- AuCu2Sn (I-4m2): mBEEF density of states within about 0.2 eV of the Fermi level 0.254 states/eV per atom
- Cd3Sb2 (P-3m1), on the lattice of In3Sb2: OFR2 calculated band gap 0.00 eV
- Ni2AuCd (P4/mmm), +1% uniaxial strain along [100]: HSEsol+SOC volume 13.7 Å³/atom
- Ga5PAs3Sb (R3m): DFT-PBEsol lattice constant a 4.037 Å, lattice constant c 49.47 Å, density 5.181 g/cm³, mean distance to the nearest neighbour 2.441 Å, shortest distance from As to its first shell of neighbours 2.433 Å, longest distance from As to its first shell of neighbours 2.466 Å
- KLiMgS2 (I-4m2): DFT-PBEsol bulk modulus 27 GPa
- ZnC4H4Se4 (C2): hybrid DFT (HSE06) calculated smallest direct gap 2.616 eV
- AlB4N5 (I-4m2): DFT (LDA) mean electronic relative permittivity 4.713, long-wavelength refractive index (mean over directions) 2.171, birefringence (extraordinary less ordinary index) 0.002
- CdGa2Se3Te (P1): DFT-PBEsol volume 26.8 Å³/atom